{"formula": "InHg2Se", "sg": "C2/m, monoclinic", "case": "(110) face, d_slab = 7.8 Å", "xc": "GGA-PBEsol", "electron affinity χ [eV]": 4.1}
{"formula": "LiO2", "sg": "Pbca", "case": "(001) surface, 7.4 Å film", "xc": "PBEsol+D3(BJ)", "electron affinity χ [eV]": 4.3}
{"formula": "K2SbBr5", "sg": "C2, monoclinic", "case": "(001) face, d_slab = 15.7 Å", "xc": "GGA-PBEsol", "electron affinity χ [eV]": 4.1}
{"formula": "In2Ga2As3Sb", "sg": "Cm", "case": "(010) surface, 8.4 Å film", "xc": "r²SCAN", "electron affinity χ [eV]": 3.9}
{"formula": "CoPS", "sg": "P21/c, monoclinic", "case": "(010) face, d_slab = 10.7 Å", "xc": "r2SCAN+rVV10", "electron affinity χ [eV]": 4.9}
{"formula": "Zr2HfCa3N6", "sg": "C2/m, monoclinic", "case": "(100) face, d_slab = 7.0 Å", "xc": "vdW-DF3-opt2", "electron affinity χ [eV]": 2.8}
{"formula": "Sc2S3", "case": "sheet", "xc": "TPSS", "electron affinity χ [eV]": 5.0}
{"formula": "Sn4Pb2S3Se3", "sg": "P2/m, monoclinic", "case": "(110) face, d_slab = 3.6 Å", "xc": "r2SCAN+rVV10", "electron affinity χ [eV]": 4.0}